Simulation summary

## TaTiPd4Zn2 [Cmmm, no. 65]
PBEsol+SOC results
magnetic moment: 0.07 Bohr magnetons per atom

## LiFeF6 [P312, no. 149]
DFT-HSE06 results
magnetic moment: 0.38 Bohr magnetons per atom

## PtPdCoNi3 [R3m, no. 160]
DFT-r2SCAN results
magnetic moment: 0.80 Bohr magnetons per atom

## MoInO4 [Cmmm, no. 65]
DFT-PBEsol results
magnetic moment: 0.17 Bohr magnetons per atom

## Er3InO [Pm-3m, no. 221], same cell size and shape as Sc3InO
mBEEF results
magnetic moment: 1.54 Bohr magnetons per atom

## Sr6AlFeO2 [Fm-3m, no. 225], -1% uniaxial strain parallel to [111]
DFT-PBEsol results
magnetic moment: 0.19 Bohr magnetons per atom

## MgNbCuNi [F-43m, no. 216], same cell size and shape as MgNbIrNi
WC results
magnetic moment: 0.00 Bohr magnetons per atom

## CaV2O4 [Fd-3m, no. 227]
DFT-PBEsol results
magnetic moment: 0.57 Bohr magnetons per atom